DFT results

* Zr2Si (I4/mcm), W substituting for Zr, 1 in 16: r2SCAN+SOC substitution energy 1.21 eV
* (100)-oriented SrRhCoSi2 surface (I-4m2, #119), 4.0 Å film: HSE06 hybrid DFT electron work function 3.76 eV
* CoCu2Al2 (I4mm), (110) surface, 8.4 Å film: r2SCAN+rVV10 density of states within about 0.2 eV of the Fermi energy 0.346 states/eV per atom, spin polarization near the Fermi level -18.71 %, largest local magnetic moment (spin contribution) 1.736 Bohr magnetons
* β-Si3N4, Pb_{Si}, 4.17% Pb: B3PW91 calculated largest spacing between adjacent energy levels near the Fermi level 4.584 eV, calculated energy of the lowest unoccupied state relative to the highest occupied state 4.584 eV [experimental value: undoped Si3N4 (amorphous): band gap 5.0 eV (stoichiometric)]
* Mg2Cd4SeTe5 (Pmm2, #25), neutral V_{Te} (site 3 of 5), 24-atom cell: HSE06 hybrid DFT calculated largest spacing between adjacent energy levels near the Fermi level 1.628 eV, calculated energy of the lowest unoccupied state relative to the highest occupied state 1.628 eV
* CsIrS2 (P63/mmc), (11-20) surface, 7.5 Å film: HSE06 hybrid DFT conduction band minimum below the vacuum level 1.98 eV
* Ta10BiSb (C2/m, #12): DFT (PBEsol) mean atomic volume 18.3 Å^3/atom
* InSbTe2, As_{Te} (5-fold site) in a sheet, 1 in 16: r2SCAN meta-GGA density of states within about 0.4 eV of the Fermi energy 0.313 states/eV per atom